First-principles data

1. K2Pt [Fm-3m], electrons as charge carriers: r2SCAN + SOC (remark: The undoped crystal's own electrons and holes change the coefficient by 10 μV/K or more up to 10¹⁸ per cm³ at 900 K, and the second set's often at heavier doping and lower temperature too. Those values hang on the gap, and on giving electrons and holes the same relaxation time. HSE06 gives these bands a gap of 1.79 eV) Seebeck coefficient α for a doping density of 1e+18/cm³ at 300 K -526 μV/K, Seebeck coefficient α for a doping density of 1e+19/cm³ at 300 K -329 μV/K, Seebeck coefficient α for a doping density of 1e+20/cm³ at 300 K -149 μV/K, Seebeck coefficient α for a doping density of 1e+21/cm³ at 300 K -42 μV/K
2. norsethite BaMg(CO3)2 [R-3c], electrons as charge carriers: r2SCAN + SOC Seebeck coefficient α for a doping density of 1e+18/cm³ at 300 K -503 μV/K, Seebeck coefficient α for a doping density of 1e+19/cm³ at 300 K -308 μV/K, Seebeck coefficient α for a doping density of 1e+20/cm³ at 300 K -141 μV/K, Seebeck coefficient α for a doping density of 1e+21/cm³ at 300 K -44 μV/K
3. Sr2Sb2O2Se3 [C2/m], electrons as charge carriers: HSE06 + SOC Seebeck coefficient α for a doping density of 1e+18/cm³ at 300 K -471 μV/K, Seebeck coefficient α for a doping density of 1e+19/cm³ at 300 K -281 μV/K, Seebeck coefficient α for a doping density of 1e+20/cm³ at 300 K -126 μV/K, Seebeck coefficient α for a doping density of 1e+21/cm³ at 300 K -35 μV/K
4. Y4SnTe4 [C2/m], electrons as charge carriers: r2SCAN + SOC (remark: The undoped crystal's own electrons and holes change the coefficient by 10 μV/K or more up to 10²⁰ per cm³ at 300 K, up to 10²⁰ at 600 K and up to 10²⁰ at 900 K, and the second set's often at heavier doping and lower temperature too. Those values hang on the overlap, and on giving electrons and holes the same relaxation time. r2SCAN can close a real gap. HSE06 gives these bands no gap) Seebeck coefficient α for a doping density of 1e+18/cm³ at 300 K -33 μV/K, Seebeck coefficient α for a doping density of 1e+19/cm³ at 300 K -34 μV/K, Seebeck coefficient α for a doping density of 1e+20/cm³ at 300 K -38 μV/K, Seebeck coefficient α for a doping density of 1e+21/cm³ at 300 K -24 μV/K
5. Li3NbO4 [P2/c], electrons as charge carriers: HSE06 + SOC Seebeck coefficient α for a doping density of 1e+18/cm³ at 300 K -599 μV/K, Seebeck coefficient α for a doping density of 1e+19/cm³ at 300 K -403 μV/K, Seebeck coefficient α for a doping density of 1e+20/cm³ at 300 K -225 μV/K, Seebeck coefficient α for a doping density of 1e+21/cm³ at 300 K -108 μV/K
6. Pt5GaP [P4/mmm], electrons: HSE06 + SOC Seebeck coefficient α for a doping density of 1e+18/cm³ at 300 K 1 μV/K, Seebeck coefficient α for a doping density of 1e+19/cm³ at 300 K 1 μV/K, Seebeck coefficient α for a doping density of 1e+20/cm³ at 300 K 1 μV/K, Seebeck coefficient α for a doping density of 1e+21/cm³ at 300 K -4 μV/K
7. CuInTeS [I212121], holes: HSE06 + SOC Seebeck coefficient α for a doping density of 1e+18/cm³ at 300 K 351 μV/K, Seebeck coefficient α for a doping density of 1e+19/cm³ at 300 K 181 μV/K, Seebeck coefficient α for a doping density of 1e+20/cm³ at 300 K 100 μV/K, Seebeck coefficient α for a doping density of 1e+21/cm³ at 300 K 49 μV/K
8. cubic InN, holes: HSE06 + SOC Seebeck coefficient α for a doping density of 1e+18/cm³ at 300 K 609 μV/K, Seebeck coefficient α for a doping density of 1e+19/cm³ at 300 K 411 μV/K, Seebeck coefficient α for a doping density of 1e+20/cm³ at 300 K 221 μV/K, Seebeck coefficient α for a doping density of 1e+21/cm³ at 300 K 72 μV/K
9. NbO2 [P21/c], holes: HSE06 + SOC Seebeck coefficient α for a doping density of 1e+18/cm³ at 300 K 635 μV/K, Seebeck coefficient α for a doping density of 1e+19/cm³ at 300 K 437 μV/K, Seebeck coefficient α for a doping density of 1e+20/cm³ at 300 K 246 μV/K, Seebeck coefficient α for a doping density of 1e+21/cm³ at 300 K 96 μV/K
10. stibiocolumbite (NbSbO4), electrons as charge carriers: HSE06 + SOC Seebeck coefficient α for a doping density of 1e+18/cm³ at 300 K -731 μV/K, Seebeck coefficient α for a doping density of 1e+19/cm³ at 300 K -533 μV/K, Seebeck coefficient α for a doping density of 1e+20/cm³ at 300 K -337 μV/K, Seebeck coefficient α for a doping density of 1e+21/cm³ at 300 K -151 μV/K
11. SrMgGe [Pnma], electrons as charge carriers: r2SCAN + SOC (remark: The undoped crystal's own electrons and holes change the coefficient by 10 μV/K or more up to 10¹⁹ per cm³ at 600 K and up to 10²⁰ at 900 K, and the second set's often at heavier doping and lower temperature too. Those values hang on the gap, and on giving electrons and holes the same relaxation time. r2SCAN usually makes a gap too narrow. HSE06 gives these bands a gap of 0.35 eV) Seebeck coefficient α for a doping density of 1e+18/cm³ at 300 K -407 μV/K, Seebeck coefficient α for a doping density of 1e+19/cm³ at 300 K -221 μV/K, Seebeck coefficient α for a doping density of 1e+20/cm³ at 300 K -118 μV/K, Seebeck coefficient α for a doping density of 1e+21/cm³ at 300 K -64 μV/K
12. LaBiF6 [Amm2], electrons: HSE06 + SOC Seebeck coefficient α for a doping density of 1e+18/cm³ at 300 K -588 μV/K, Seebeck coefficient α for a doping density of 1e+19/cm³ at 300 K -390 μV/K, Seebeck coefficient α for a doping density of 1e+20/cm³ at 300 K -202 μV/K, Seebeck coefficient α for a doping density of 1e+21/cm³ at 300 K -56 μV/K